Computed values

Sn4Ag3Cu3Si6P12 (R3m, no. 160) by HSE06 hybrid DFT → magnetization M 0.00 μ_B/atom